DFT results

formula; system; method; remark; In 3d chemical shift in binding energy, referenced to the average of all In sites in the defect-free film [eV]
a-InGaZnO₄ at a low density of 5.53 g/cm³; "In atom (neighbours O at 2.15, 2.18, 2.20, 2.23 and 2.33 Å; H at 1.84 Å; nearest metal In at 3.15 Å; 1.84 Å from the defect) at interstitial H (charge -1; as H on metal; nearest metals In at 1.8 Å, In at 2.3 Å, Ga at 3.2 Å, Zn at 3.5 Å and Ga at 3.5 Å)"; LAK ΔSCF on r2SCAN geometries; "not checked against measurements; a learned potential made the glass; usually not the lowest form at this charge; without the cell's charged background, about 0.2 eV higher per unit of positive charge"; -0.28
amorphous 5:1:6 indium-gallium-zinc oxide; "In atom (with a share of the trapped electrons; neighbours O at 2.20, 2.23 and 2.25 Å; nearest metal Zn at 2.72 Å; 1.54 Å from the defect) at an O vacancy (charge 0; the missing O was bonded to 3 In and 1 Zn; nearest metals In at 1.5 Å, Zn at 1.8 Å, In at 2.3 Å, In at 2.9 Å and Zn at 3.3 Å)"; r2SCAN ΔSCF; "not checked against measurements; a learned potential made the glass"; -0.03